{"compound": "3C-SiC", "system": "gadolinium substituting for carbon (GdC), charge state +3, Gd relaxed off-center", "method": "PBEsol (partly with r²SCAN force constants) + T-matrix", "remark": "not checked against measurements; the defect's scattering is probably a little low; a charged defect's resonance can depend on the cell's size; from a small supercell, whose images affect the defect strongly", "lowest frequency of resonant phonon scattering, identified from phase shifts, sharp or broad [THz]": 2.4}